Calculated properties

## Sc2Mg2Rh7P6 (space group Pn-3m), (111) surface
RPBE results
RPBE ΔE_ads(*C): 2.85 eV
ΔE_CH3* (RPBE): 0.76 eV
ΔE_C* − ΔE_CH3* from RPBE: 2.09 eV

## tetragonal InPPd5 (0 0 1) (space group P4/mmm)
RPBE results
RPBE ΔE_ads(*C): 3.19 eV
ΔE_CH3* (RPBE): 1.12 eV
ΔE_C* − ΔE_CH3* from RPBE: 2.07 eV

## HT-PdSbYb (2 1 0)
RPBE results
RPBE ΔE_ads(*C): 3.52 eV

## Ni3B (space group Pnma), (010) surface
RPBE results
RPBE ΔE_ads(*C): 2.09 eV
RPBE ΔE_ads(*O): -0.29 eV
DFT-RPBE ΔΔE_ads(C − O): 2.38 eV

## tetragonal Cu2NiZn (1 1 1) (space group P4/mmm)
RPBE results
RPBE ΔE_ads(*C): 3.39 eV
ΔE_CH3* (RPBE): 0.99 eV
ΔE_C* − ΔE_CH3* from RPBE: 2.41 eV

## hexagonal Cu5Eu (0001) (space group P6/mmm)
RPBE results
RPBE ΔE_ads(*C): 3.20 eV

## trigonal Ga2Ni2Si (01-12) (space group P-3m1)
RPBE results
RPBE ΔE_ads(*C): 2.92 eV
RPBE ΔE_ads(*O): 0.20 eV
DFT-RPBE ΔΔE_ads(C − O): 2.73 eV

## ThCoP (space group P63/mmc), (10-12) surface
RPBE results
RPBE ΔE_ads(*C): 2.10 eV

## hexagonal NiPPr (10-12) (space group P6_3/mmc)
RPBE results
RPBE ΔE_ads(*C): 2.91 eV
ΔE_CH3* (RPBE): 0.23 eV
ΔE_C* − ΔE_CH3* from RPBE: 2.67 eV

## Ni2SnTe2 (space group P63/mmc), (0001) surface
RPBE results
RPBE ΔE_ads(*C): 4.70 eV
ΔE_CH3* (RPBE): 1.23 eV
ΔE_C* − ΔE_CH3* from RPBE: 3.46 eV

## tetragonal Cu2InLa2 (2 0 1) (space group P4/mbm)
RPBE results
RPBE ΔE_ads(*C): 2.38 eV

## rhombohedral As3Pd4Se5 (10-11) (space group R3)
RPBE results
RPBE ΔE_ads(*C): 3.72 eV
ΔE_CH3* (RPBE): 0.62 eV
ΔE_C* − ΔE_CH3* from RPBE: 3.10 eV

## hexagonal PPtTb (10-11) (space group P-6m2)
RPBE results
RPBE ΔE_ads(*C): 2.72 eV
ΔE_CH3* (RPBE): 0.36 eV
ΔE_C* − ΔE_CH3* from RPBE: 2.36 eV

## tetragonal PPt5Tl (0 0 1) (space group P4/mmm)
RPBE results
RPBE ΔE_ads(*C): 2.32 eV
ΔE_CH3* (RPBE): 0.55 eV
ΔE_C* − ΔE_CH3* from RPBE: 1.77 eV

## trigonal Ge2PPd6 (11-22) (space group P3)
RPBE results
RPBE ΔE_ads(*C): 3.06 eV
ΔE_CH3* (RPBE): 0.84 eV
ΔE_C* − ΔE_CH3* from RPBE: 2.22 eV

## Heusler AlHfPd2 (1 1 0)
RPBE results
RPBE ΔE_ads(*C): 1.56 eV